Relaxed structures from a DFT study of Ru substituting for Si at the Σ9 (221)[1-10] symmetric tilt grain boundary in fluorite CoSi2

They can include metastable forms and reference structures, such as a clean host or a free molecule. Learned potentials proposed many of the starting structures, and made any amorphous part.

A periodic cell (Co84RuSi167), relaxed in r2SCAN with the first 42 atoms held:
252
Lattice="11.276 0 0 0 11.276 0 0 0 24.9794" pbc="T T T"
Si 0.94 6.16 0.242
Si 4.698 6.16 0.242
Si 8.457 6.16 0.242
Co 2.819 4.987 0.597
Co 6.578 4.987 0.597
Co 10.336 4.987 0.597
Si 0.94 3.656 0.816
Si 4.698 3.656 0.816
Si 8.457 3.656 0.816
Si 2.819 9.243 1.074
Si 6.578 9.243 1.074
Si 10.336 9.243 1.074
Co 0.94 8.095 1.354
Co 4.698 8.095 1.354
Co 8.457 8.095 1.354
Si 2.819 6.859 1.876
Si 6.578 6.859 1.876
Si 10.336 6.859 1.876
Si 0.94 1.265 1.994
Si 4.698 1.265 1.994
Si 8.457 1.265 1.994
Si 0.94 6.903 22.986
Si 4.698 6.903 22.986
Si 8.457 6.903 22.986
Si 2.819 1.221 23.104
Si 6.578 1.221 23.104
Si 10.336 1.221 23.104
Co 0.94 2.457 23.626
Co 4.698 2.457 23.626
Co 8.457 2.457 23.626
Si 2.819 3.605 23.905
Si 6.578 3.605 23.905
Si 10.336 3.605 23.905
Si 0.94 9.294 24.164
Si 4.698 9.294 24.164
Si 8.457 9.294 24.164
Co 2.819 10.625 24.382
Co 6.578 10.625 24.382
Co 10.336 10.625 24.382
Si 0.94 0.522 24.738
Si 4.698 0.522 24.738
Si 8.457 0.522 24.738
Co 2.821 0.004 2.095
Co 6.578 0.01 2.089
Co 10.335 0.004 2.095
Si 2.814 4.385 2.749
Si 10.341 4.385 2.749
Si 0.94 9.988 2.703
Si 4.7 9.987 2.706
Si 8.454 9.986 2.707
Si 6.577 4.386 2.751
Co 0.94 3.139 3.134
Co 4.695 3.138 3.111
Co 8.46 3.138 3.11
Si 2.819 1.869 3.572
Si 6.578 1.877 3.568
Si 10.338 1.868 3.572
Si 0.939 7.49 3.61
Si 4.691 7.497 3.616
Si 8.464 7.497 3.616
Co 2.805 6.253 4.091
Co 6.577 6.272 4.071
Co 10.35 6.252 4.09
Si 2.82 10.664 4.399
Si 6.578 10.678 4.398
Si 10.335 10.663 4.399
Si 4.699 5.006 4.507
Si 8.456 5.006 4.505
Si 0.94 4.984 4.568
Co 0.94 9.411 4.861
Co 4.709 9.427 4.87
Co 8.447 9.427 4.871
Si 0.941 2.523 5.375
Si 4.699 2.536 5.358
Si 8.458 2.535 5.357
Si 2.83 8.171 5.359
Si 6.577 8.159 5.383
Si 10.326 8.171 5.359
Co 2.823 1.253 5.758
Co 6.58 1.269 5.76
Co 10.335 1.252 5.758
Si 4.706 0.014 6.214
Si 8.454 0.014 6.215
Si 0.942 11.27 6.207
Si 2.818 5.637 6.29
Si 10.338 5.639 6.29
Si 6.578 5.656 6.269
Co 4.711 4.389 6.738
Co 8.447 4.389 6.736
Co 0.94 4.35 6.827
Si 2.837 3.116 7.103
Si 6.579 3.12 7.123
Si 10.32 3.116 7.102
Si 0.941 8.753 7.066
Si 4.722 8.816 7.091
Si 8.435 8.814 7.093
Co 6.577 7.529 7.613
Co 2.87 7.556 7.565
Co 10.289 7.557 7.564
Si 2.798 0.653 7.983
Si 6.582 0.654 7.981
Si 10.364 0.653 7.983
Si 0.942 6.347 7.977
Si 4.715 6.271 8.077
Si 8.442 6.272 8.073
Co 0.944 10.594 8.397
Co 4.684 10.703 8.43
Co 8.479 10.703 8.432
Si 4.67 3.771 8.924
Si 8.485 3.771 8.922
Si 2.834 9.429 8.883
Si 10.331 9.429 8.883
Si 6.581 9.459 8.866
Co 6.579 2.511 9.368
Co 2.652 2.58 9.359
Co 10.506 2.581 9.357
Si 0.941 1.151 9.687
Si 4.62 1.335 9.719
Si 8.54 1.335 9.719
Si 2.853 6.986 9.733
Si 10.307 6.986 9.731
Si 6.576 6.939 9.78
Co 0.94 5.751 10.132
Si 2.771 4.542 10.313
Si 10.375 4.548 10.31
Co 8.444 5.641 10.436
Si 6.577 4.378 10.491
Co 4.703 5.637 10.454
Si 0.946 10.05 10.632
Si 4.692 10.073 10.618
Si 8.476 10.069 10.619
Co 6.585 8.85 11.104
Co 2.811 8.806 11.17
Co 10.361 8.803 11.172
Si 0.949 7.614 11.378
Si 4.717 7.696 11.431
Si 8.452 7.693 11.427
Si 2.862 1.932 11.632
Si 10.296 1.919 11.632
Ru 0.92 3.455 11.627
Si 6.582 2.01 11.685
Co 0.944 0.687 11.871
Co 4.705 0.689 11.864
Co 8.454 0.684 11.864
Si 2.82 10.762 12.249
Si 6.577 10.766 12.244
Si 10.341 10.758 12.25
Si 3.036 5.09 12.625
Si 6.609 5.087 12.72
Si 10.212 5.07 12.652
Co 0.979 6.022 12.918
Co 4.791 6.319 13.109
Co 8.437 6.304 13.098
Si 2.802 7.522 13.285
Si 10.406 7.517 13.283
Si 6.612 7.682 13.291
Si 4.702 2.047 13.56
Si 8.48 2.039 13.564
Si 0.957 1.958 13.673
Co 2.781 3.21 13.79
Co 10.399 3.189 13.816
Co 6.593 3.171 13.874
Si 4.714 4.414 14.364
Si 8.477 4.408 14.366
Si 0.949 4.39 14.465
Si 2.838 9.982 14.46
Si 6.595 10.013 14.478
Si 10.358 9.983 14.461
Co 4.706 -0.001 14.572
Co 0.961 11.23 14.605
Co 8.483 11.27 14.577
Si 0.962 6.835 15.122
Si 2.844 1.283 15.196
Si 6.594 1.276 15.207
Si 10.344 1.274 15.203
Si 8.472 6.882 15.244
Si 4.723 6.886 15.252
Co 2.813 8.102 15.554
Co 6.598 8.142 15.607
Co 10.382 8.1 15.55
Si 4.699 9.39 16.047
Si 8.492 9.387 16.047
Si 2.841 3.771 16.097
Si 6.594 3.768 16.123
Si 10.345 3.767 16.105
Si 0.957 9.379 16.061
Co 0.954 5.016 16.586
Co 4.709 4.997 16.561
Co 8.476 4.998 16.562
Si 0.955 0.596 16.902
Si 4.714 0.601 16.896
Si 8.47 0.6 16.897
Si 2.831 6.267 16.986
Si 6.592 6.265 16.994
Si 10.352 6.267 16.985
Co 6.59 1.846 17.373
Co 2.834 1.86 17.359
Co 10.348 1.857 17.365
Si 2.827 8.734 17.82
Si 6.59 8.743 17.846
Si 10.354 8.733 17.818
Si 0.952 3.115 17.877
Si 4.714 3.112 17.881
Si 8.465 3.111 17.881
Co 0.951 10.003 18.247
Co 4.702 10.004 18.238
Co 8.476 10.003 18.238
Si 2.826 11.266 18.704
Si 6.588 11.253 18.709
Si 10.349 11.263 18.707
Si 0.95 5.645 18.773
Si 4.71 5.636 18.755
Si 8.466 5.636 18.755
Co 2.831 6.892 19.211
Co 6.586 6.891 19.216
Co 10.342 6.892 19.211
Si 2.827 2.505 19.582
Si 6.585 2.505 19.59
Si 10.344 2.506 19.585
Si 0.948 8.157 19.622
Si 4.706 8.159 19.619
Si 8.464 8.158 19.62
Co 0.947 3.767 20.092
Co 4.706 3.766 20.093
Co 8.463 3.767 20.093
Si 0.945 10.635 20.47
Si 4.702 10.634 20.467
Si 8.463 10.633 20.467
Si 2.827 5.018 20.566
Si 6.583 5.018 20.567
Si 10.34 5.018 20.566
Co 2.823 0.624 20.902
Co 6.582 0.62 20.904
Co 10.34 0.624 20.903
Si 0.943 1.855 21.362
Si 4.702 1.854 21.364
Si 8.459 1.854 21.364
Si 2.822 7.508 21.401
Si 6.581 7.506 21.403
Si 10.34 7.508 21.401
Co 0.942 8.773 21.869
Co 4.7 8.772 21.867
Co 8.46 8.772 21.867
Si 2.821 10.02 22.231
Si 6.579 10.017 22.233
Si 10.338 10.019 22.231
Si 0.943 4.342 22.26
Si 4.7 4.342 22.261
Si 8.46 4.343 22.261
Co 2.818 5.64 22.867
Co 6.579 5.639 22.871
Co 10.34 5.64 22.867

A periodic cell (Co84RuSi167), relaxed in r2SCAN with the first 42 atoms held:
252
Lattice="11.276 0 0 0 11.276 0 0 0 24.9794" pbc="T T T"
Si 0.94 6.16 0.242
Si 4.698 6.16 0.242
Si 8.457 6.16 0.242
Co 2.819 4.987 0.597
Co 6.578 4.987 0.597
Co 10.336 4.987 0.597
Si 0.94 3.656 0.816
Si 4.698 3.656 0.816
Si 8.457 3.656 0.816
Si 2.819 9.243 1.074
Si 6.578 9.243 1.074
Si 10.336 9.243 1.074
Co 0.94 8.095 1.354
Co 4.698 8.095 1.354
Co 8.457 8.095 1.354
Si 2.819 6.859 1.876
Si 6.578 6.859 1.876
Si 10.336 6.859 1.876
Si 0.94 1.265 1.994
Si 4.698 1.265 1.994
Si 8.457 1.265 1.994
Si 0.94 6.903 22.986
Si 4.698 6.903 22.986
Si 8.457 6.903 22.986
Si 2.819 1.221 23.104
Si 6.578 1.221 23.104
Si 10.336 1.221 23.104
Co 0.94 2.457 23.626
Co 4.698 2.457 23.626
Co 8.457 2.457 23.626
Si 2.819 3.605 23.905
Si 6.578 3.605 23.905
Si 10.336 3.605 23.905
Si 0.94 9.294 24.164
Si 4.698 9.294 24.164
Si 8.457 9.294 24.164
Co 2.819 10.625 24.382
Co 6.578 10.625 24.382
Co 10.336 10.625 24.382
Si 0.94 0.522 24.738
Si 4.698 0.522 24.738
Si 8.457 0.522 24.738
Co 2.82 0.002 2.098
Co 6.58 0.003 2.097
Co 10.338 0.005 2.1
Si 2.817 4.384 2.747
Si 6.583 4.385 2.746
Si 10.341 4.387 2.75
Si 0.94 9.985 2.713
Si 4.7 9.987 2.709
Si 8.462 9.984 2.714
Co 0.941 3.136 3.116
Co 4.702 3.134 3.097
Co 8.463 3.137 3.111
Si 2.821 1.871 3.57
Si 6.583 1.873 3.563
Si 10.341 1.872 3.576
Si 0.939 7.504 3.614
Si 4.7 7.498 3.611
Si 8.466 7.505 3.617
Co 2.816 6.271 4.068
Co 6.587 6.272 4.069
Co 10.342 6.268 4.08
Si 2.822 10.664 4.404
Si 6.588 10.661 4.402
Si 10.343 10.673 4.41
Si 0.943 5.002 4.512
Si 4.701 5.011 4.458
Si 8.465 5.009 4.495
Co 0.939 9.419 4.88
Co 4.706 9.412 4.87
Co 8.473 9.421 4.885
Si 4.703 2.523 5.336
Si 0.95 2.531 5.362
Si 8.474 2.533 5.356
Si 2.821 8.162 5.371
Si 6.592 8.164 5.375
Si 10.345 8.152 5.399
Co 6.589 1.258 5.746
Co 2.829 1.259 5.758
Co 10.35 1.266 5.769
Si 0.949 0.006 6.219
Si 4.712 0.002 6.203
Si 8.474 0.009 6.226
Si 2.819 5.647 6.263
Si 10.36 5.647 6.279
Si 6.594 5.659 6.268
Co 4.703 4.399 6.661
Co 8.473 4.402 6.727
Co 0.961 4.382 6.751
Si 2.838 3.115 7.119
Si 6.587 3.14 7.054
Si 10.351 3.123 7.134
Si 0.942 8.774 7.096
Si 4.707 8.755 7.082
Si 8.485 8.783 7.103
Co 2.81 7.521 7.584
Co 6.612 7.538 7.593
Co 10.354 7.513 7.629
Si 2.838 0.612 7.961
Si 6.602 0.62 7.959
Si 10.356 0.65 8.001
Si 4.714 6.29 8.005
Si 0.951 6.258 8.1
Si 8.475 6.276 8.09
Co 0.957 10.647 8.42
Co 4.719 10.62 8.393
Co 8.477 10.657 8.438
Si 4.726 3.776 8.817
Si 0.978 3.765 8.949
Si 8.498 3.806 8.916
Si 2.833 9.41 8.879
Si 6.599 9.429 8.899
Si 10.352 9.428 8.902
Co 2.878 2.485 9.328
Co 6.641 2.531 9.273
Co 10.346 2.526 9.385
Si 4.76 1.26 9.609
Si 0.966 1.281 9.702
Si 8.479 1.275 9.746
Si 2.821 6.94 9.761
Si 6.608 6.984 9.772
Si 10.353 6.953 9.809
Co 4.723 5.71 10.22
Si 6.563 4.437 10.398
Co 0.974 5.64 10.424
Co 8.458 5.667 10.415
Si 2.892 4.395 10.451
Si 10.353 4.407 10.502
Si 0.966 10.088 10.632
Si 4.678 10.107 10.617
Si 8.46 10.094 10.648
Co 2.834 8.818 11.158
Co 6.562 8.882 11.19
Co 10.353 8.878 11.171
Si 0.946 7.691 11.442
Si 4.71 7.686 11.398
Si 8.461 7.715 11.448
Si 6.551 2.002 11.579
Si 10.357 2.034 11.705
Co 4.573 0.821 11.782
Co 1.034 0.75 11.858
Co 8.429 0.693 11.917
Ru 4.758 3.754 12.071
Si 6.422 10.872 12.247
Si 10.425 10.853 12.247
Si 2.833 10.779 12.256
Si 2.706 5.041 12.732
Si 6.69 5.084 12.722
Si 10.337 5.079 12.751
Co 4.694 6.19 12.994
Co 0.917 6.28 13.1
Co 8.485 6.287 13.093
Si 2.838 7.56 13.303
Si 6.564 7.577 13.3
Si 10.337 7.625 13.315
Si 8.456 2.032 13.624
Si 0.931 2.05 13.602
Si 4.684 1.957 13.683
Co 6.564 3.177 13.925
Co 10.325 3.181 13.912
Co 2.836 3.173 13.981
Si 0.93 4.408 14.41
Si 8.458 4.414 14.402
Si 2.812 9.956 14.447
Si 6.611 9.98 14.431
Si 4.699 4.419 14.467
Si 10.328 10.003 14.457
Co 4.702 11.197 14.517
Co 0.948 11.251 14.561
Co 8.459 11.266 14.643
Si 2.815 1.241 15.226
Si 6.575 1.26 15.222
Si 10.351 1.276 15.221
Si 4.705 6.871 15.18
Si 8.472 6.883 15.245
Si 0.936 6.878 15.252
Co 2.829 8.109 15.591
Co 6.577 8.121 15.579
Co 10.341 8.141 15.607
Si 4.706 9.383 16.047
Si 6.593 3.769 16.149
Si 10.336 3.774 16.149
Si 0.945 9.395 16.054
Si 8.455 9.394 16.072
Si 2.812 3.768 16.165
Co 0.94 5.009 16.598
Co 4.702 5.021 16.597
Co 8.458 5.012 16.593
Si 0.939 0.597 16.902
Si 4.701 0.586 16.89
Si 8.461 0.604 16.921
Si 2.819 6.272 17.003
Si 6.582 6.278 16.997
Si 10.336 6.276 17.006
Co 2.824 1.833 17.392
Co 6.57 1.844 17.389
Co 10.343 1.849 17.392
Si 2.823 8.736 17.837
Si 6.58 8.74 17.834
Si 0.944 3.106 17.894
Si 4.696 3.112 17.892
Si 8.458 3.107 17.89
Si 10.338 8.746 17.851
Co 0.946 10.006 18.248
Co 4.699 10.004 18.24
Co 8.454 10.005 18.261
Si 2.822 11.249 18.724
Si 6.576 11.254 18.719
Si 10.338 11.254 18.718
Si 0.94 5.645 18.782
Si 4.701 5.648 18.785
Si 8.46 5.644 18.779
Co 2.821 6.893 19.226
Co 6.579 6.896 19.222
Co 10.337 6.898 19.229
Si 2.822 2.507 19.601
Si 6.576 2.509 19.599
Si 10.338 2.509 19.603
Si 0.941 8.16 19.626
Si 4.698 8.161 19.624
Si 8.456 8.158 19.63
Co 0.942 3.769 20.104
Co 4.698 3.773 20.102
Co 8.456 3.768 20.102
Si 0.941 10.634 20.477
Si 4.699 10.634 20.472
Si 8.456 10.636 20.482
Si 2.818 5.021 20.578
Si 6.579 5.021 20.575
Si 10.336 5.019 20.573
Co 2.82 0.621 20.91
Co 6.575 0.622 20.91
Co 10.336 0.62 20.91
Si 0.939 1.853 21.368
Si 4.697 1.855 21.367
Si 8.456 1.853 21.367
Si 2.819 7.509 21.41
Si 6.578 7.509 21.409
Si 10.337 7.51 21.412
Co 0.939 8.772 21.871
Co 4.698 8.772 21.87
Co 8.455 8.772 21.873
Si 2.817 10.018 22.235
Si 6.575 10.018 22.235
Si 10.335 10.017 22.236
Si 0.94 4.345 22.269
Si 4.699 4.345 22.268
Si 8.457 4.344 22.267
Co 2.82 5.642 22.882
Co 6.578 5.642 22.881
Co 10.336 5.641 22.877

A periodic cell (Co84RuSi167), relaxed in r2SCAN with the first 42 atoms held:
252
Lattice="11.276 0 0 0 11.276 0 0 0 24.9794" pbc="T T T"
Si 0.94 6.16 0.242
Si 4.698 6.16 0.242
Si 8.457 6.16 0.242
Co 2.819 4.987 0.597
Co 6.578 4.987 0.597
Co 10.336 4.987 0.597
Si 0.94 3.656 0.816
Si 4.698 3.656 0.816
Si 8.457 3.656 0.816
Si 2.819 9.243 1.074
Si 6.578 9.243 1.074
Si 10.336 9.243 1.074
Co 0.94 8.095 1.354
Co 4.698 8.095 1.354
Co 8.457 8.095 1.354
Si 2.819 6.859 1.876
Si 6.578 6.859 1.876
Si 10.336 6.859 1.876
Si 0.94 1.265 1.994
Si 4.698 1.265 1.994
Si 8.457 1.265 1.994
Si 0.94 6.903 22.986
Si 4.698 6.903 22.986
Si 8.457 6.903 22.986
Si 2.819 1.221 23.104
Si 6.578 1.221 23.104
Si 10.336 1.221 23.104
Co 0.94 2.457 23.626
Co 4.698 2.457 23.626
Co 8.457 2.457 23.626
Si 2.819 3.605 23.905
Si 6.578 3.605 23.905
Si 10.336 3.605 23.905
Si 0.94 9.294 24.164
Si 4.698 9.294 24.164
Si 8.457 9.294 24.164
Co 2.819 10.625 24.382
Co 6.578 10.625 24.382
Co 10.336 10.625 24.382
Si 0.94 0.522 24.738
Si 4.698 0.522 24.738
Si 8.457 0.522 24.738
Co 2.82 0.003 2.103
Co 6.578 0.003 2.103
Co 10.338 0.003 2.103
Si 2.82 4.385 2.75
Si 10.337 4.385 2.749
Si 0.941 9.982 2.714
Si 4.698 9.984 2.714
Si 8.459 9.984 2.714
Si 6.578 4.385 2.75
Co 0.941 3.138 3.111
Co 4.699 3.137 3.11
Co 8.459 3.137 3.11
Si 2.821 1.87 3.575
Si 6.579 1.874 3.572
Si 10.338 1.87 3.575
Si 0.941 7.501 3.613
Si 4.699 7.503 3.614
Si 8.46 7.503 3.615
Co 2.822 6.273 4.071
Co 6.58 6.274 4.069
Co 10.337 6.272 4.072
Si 2.821 10.667 4.408
Si 6.581 10.665 4.406
Si 10.341 10.667 4.408
Si 0.943 5.01 4.499
Si 4.703 5.008 4.494
Si 8.456 5.008 4.495
Co 0.944 9.414 4.883
Co 4.702 9.42 4.884
Co 8.462 9.42 4.885
Si 0.944 2.532 5.351
Si 4.702 2.528 5.354
Si 8.463 2.528 5.354
Si 2.824 8.16 5.386
Si 6.582 8.159 5.382
Si 10.341 8.159 5.387
Co 2.817 1.261 5.773
Co 6.583 1.258 5.761
Co 10.349 1.261 5.773
Si 4.707 0.01 6.217
Si 8.461 0.009 6.218
Si 0.946 11.265 6.217
Si 2.825 5.639 6.261
Si 6.584 5.647 6.266
Si 10.342 5.639 6.262
Co 0.947 4.381 6.723
Co 4.709 4.387 6.718
Co 8.46 4.387 6.72
Si 2.839 3.131 7.123
Si 6.585 3.117 7.123
Si 10.332 3.131 7.123
Si 0.948 8.782 7.109
Si 4.708 8.772 7.097
Si 8.464 8.772 7.098
Co 2.832 7.507 7.598
Co 6.587 7.52 7.599
Co 10.341 7.507 7.599
Si 6.588 0.636 7.988
Si 2.839 0.652 7.982
Si 10.336 0.652 7.983
Si 0.949 6.271 8.061
Si 4.712 6.26 8.068
Si 8.461 6.26 8.069
Co 4.691 10.659 8.423
Co 8.485 10.659 8.424
Co 0.95 10.664 8.454
Si 0.95 3.792 8.908
Si 4.706 3.775 8.91
Si 8.471 3.775 8.911
Si 2.833 9.396 8.872
Si 6.588 9.43 8.875
Si 10.343 9.397 8.872
Co 2.835 2.52 9.393
Co 6.589 2.513 9.369
Co 10.341 2.52 9.393
Si 4.731 1.274 9.738
Si 8.447 1.274 9.74
Ru 0.951 1.254 9.801
Si 2.834 6.937 9.77
Si 10.343 6.937 9.77
Si 6.589 6.956 9.765
Co 0.95 5.644 10.348
Co 4.726 5.654 10.369
Co 8.451 5.654 10.371
Si 2.85 4.421 10.482
Si 6.588 4.38 10.486
Si 10.327 4.42 10.483
Si 4.708 10.06 10.617
Si 8.47 10.06 10.617
Si 0.951 10.025 10.651
Co 2.83 8.824 11.139
Co 6.589 8.835 11.145
Co 10.349 8.824 11.139
Si 0.952 7.653 11.421
Si 4.714 7.673 11.421
Si 8.466 7.674 11.422
Si 2.84 1.997 11.702
Si 6.589 1.993 11.677
Si 10.337 1.996 11.704
Co 4.707 0.663 11.882
Co 8.47 0.662 11.883
Co 0.951 0.624 11.952
Si 2.86 10.743 12.283
Si 10.32 10.743 12.284
Si 6.589 10.768 12.259
Si 2.834 5.093 12.741
Si 6.59 5.099 12.73
Si 10.346 5.094 12.742
Co 0.952 6.267 13.088
Co 4.711 6.276 13.083
Co 8.467 6.277 13.084
Si 2.828 7.602 13.307
Si 6.588 7.607 13.306
Si 10.349 7.603 13.307
Si 0.951 2.012 13.615
Si 4.717 2.023 13.573
Si 8.462 2.023 13.574
Co 2.826 3.16 13.852
Co 6.589 3.172 13.859
Co 10.352 3.161 13.852
Si 0.95 4.405 14.377
Si 4.706 4.404 14.368
Si 8.47 4.404 14.368
Si 2.828 9.981 14.502
Si 6.589 9.988 14.479
Si 10.348 9.982 14.503
Co 0.95 11.249 14.594
Co 4.704 11.252 14.575
Co 8.47 11.252 14.577
Si 2.834 1.273 15.216
Si 6.587 1.273 15.207
Si 10.341 1.273 15.216
Si 0.951 6.871 15.241
Si 4.71 6.875 15.237
Si 8.468 6.875 15.238
Co 2.829 8.117 15.609
Co 6.588 8.124 15.601
Co 10.348 8.117 15.609
Si 2.83 3.766 16.113
Si 6.588 3.766 16.112
Si 10.346 3.766 16.113
Si 0.949 9.383 16.076
Si 4.709 9.388 16.067
Si 8.466 9.387 16.068
Co 0.949 4.995 16.572
Co 4.708 4.996 16.566
Co 8.466 4.996 16.566
Si 0.948 0.598 16.909
Si 4.708 0.598 16.901
Si 8.464 0.598 16.901
Si 2.828 6.257 17
Si 6.586 6.26 16.996
Si 10.346 6.258 17
Co 2.829 1.849 17.377
Co 6.585 1.847 17.372
Co 10.341 1.849 17.377
Si 6.585 8.738 17.847
Si 0.947 3.109 17.882
Si 4.707 3.112 17.881
Si 8.462 3.111 17.881
Si 2.827 8.738 17.851
Si 10.343 8.738 17.851
Co 0.946 10.005 18.258
Co 4.705 10.006 18.253
Co 8.462 10.006 18.253
Si 2.825 11.259 18.717
Si 6.583 11.26 18.716
Si 10.341 11.259 18.717
Si 0.946 5.634 18.762
Si 4.705 5.634 18.759
Si 8.463 5.634 18.759
Co 2.825 6.887 19.221
Co 6.583 6.889 19.218
Co 10.341 6.888 19.221
Si 2.824 2.506 19.593
Si 6.582 2.505 19.589
Si 10.34 2.506 19.593
Si 0.944 8.153 19.627
Si 4.703 8.155 19.626
Si 8.461 8.155 19.626
Co 0.944 3.766 20.097
Co 4.703 3.766 20.096
Co 8.459 3.766 20.096
Si 0.942 10.635 20.479
Si 4.701 10.635 20.476
Si 8.459 10.635 20.476
Si 2.822 5.016 20.57
Si 6.58 5.018 20.57
Si 10.338 5.016 20.57
Co 2.821 0.623 20.908
Co 6.579 0.623 20.908
Co 10.338 0.623 20.908
Si 0.94 1.854 21.367
Si 4.699 1.855 21.366
Si 8.457 1.855 21.366
Si 2.821 7.506 21.407
Si 6.58 7.506 21.405
Si 10.338 7.506 21.407
Co 0.941 8.771 21.871
Co 4.699 8.772 21.87
Co 8.458 8.772 21.87
Si 2.82 10.018 22.233
Si 6.578 10.018 22.233
Si 10.337 10.018 22.233
Si 0.941 4.343 22.263
Si 4.7 4.343 22.262
Si 8.458 4.343 22.262
Co 2.821 5.638 22.875
Co 6.578 5.639 22.875
Co 10.336 5.638 22.874
